Calculated properties

r2SCAN+rVV10 run on ThOI (R-3m) finished: interstitial electron count per f.u. = 0.08
DFT-r2SCAN run on Y2FeIr4Si3 (P-4m2) finished: elastic stiffness C11 = 263 GPa, elastic stiffness C12 = 159 GPa, elastic stiffness C13 = 148 GPa, elastic stiffness C33 = 269 GPa, elastic stiffness C44 = 71.2 GPa, elastic stiffness C66 = 95.0 GPa
r2SCAN+U shifted to the HSE06 gap run on Cs2CdFe3F12 (C2/m) finished: calculated absorption onset energy minus bandgap = 0.00 eV, E_onset (direct absorption, α = 10/μm) = 5.75 eV, direct absorption coefficient at 589 nm = 0.00 per μm, ideal solar conversion efficiency of a 0.5 micron thick PV cell without phonon-assisted absorption = 5.3 %
DFT-r2SCAN run on Mg5Pd (Pmma) finished: ΔEf = -0.2 eV per atom